Simulation summary

PET-OMat-S (machine-learned potential) predicts that EuBi<sub>2</sub>O<sub>4</sub>Br in P4/mmm (-2.4% biaxial strain in the (001) plane) has an energy relative to the unstrained cell of 13.41 meV/atom and a mean in-plane stress, positive in tension of -5.036 GPa.
RPBE gives Ca<sub>3</sub>SiSe in P3m1 a calculated band gap of 0.90 eV.
MACE-MPA-0+D3(BJ) (machine-learned potential) gives ZrSnSe<sub>4</sub> in P-3m1 (+2.4% biaxial strain in the (0001) plane) an energy relative to the unstrained cell of 10.42 meV/atom and a mean in-plane stress, positive in tension of 2.635 GPa.
GGA-PBEsol gives Mn<sub>2</sub>Au<sub>3</sub>Ni<sub>3</sub> in P-4m2 (on the lattice of Mn2Pd3Ni3) a largest spin moment on one atom of 3.744 μB.